Computed values

## Al4BiSb3 (P-43m), (110) surface
r2SCAN+rVV10 results
γ_surf: 0.7 J/m^2

## Y2Pt4GaPb (P-3m1)
DFT (PBEsol) results
cell volume per atom: 19 Å3/atom

## Hf6Ta3Sn4C6 (P63/mmc)
DFT (r2SCAN) results
bulk modulus K: 162 GPa

## N2SrTi (No. 129)
r2SCAN+rVV10 results
cell volume per atom: 14 Å3/atom

## KAlTaO3F3 (Ima2), interstitial He
DFT (r2SCAN) results
change in total cell magnetisation on addition of one helium atom: 0.00 Bohr magnetons

## (210) MnP-type cobalt monoarsenide surface
DFT (r2SCAN) results
E_vac − EF: 5.0 eV

## (010) Ca2NbO6Rh surface (No. 14)
DFT (r2SCAN) results
γ_surf: 1.6 J/m^2

## (100) Li2S4SiZn surface (No. 7)
DFT (r2SCAN) results
γ_surf: 0.5 J/m^2

## (10-11) Ag2Au3Rb surface (No. 191), sites: 2
RPA, on RPBE's structures results
remark: relaxed again to a volume 9% larger than its try's
RPA adsorption energy of CO: -0.27 eV

## BaPd7 (No. 194)
a learned potential, on a structure that the potential relaxed and DFT didn't results
volume of the MLFF-optimized structure without DFT optimization: 16.61 Å3/atom
energy of formation ΔEf from a machine-learned interatomic potential at the geometry optimized with that potential rather than DFT: -0.083 eV/atom
MLP-predicted formation energy with respect to competing phases for a structure relaxed by the MLP only, without DFT: 183 meV atom⁻¹

## B2O2RbSc2 (No. 187)
DFT (r2SCAN) results
magnetization M: 0.0 μB per atom

## BaSn2P2 (R-3m)
hybrid DFT (HSE06) results
calculated direct band gap: 0.19 eV
calculated band-gap energy (incl. SOC): 0.15 eV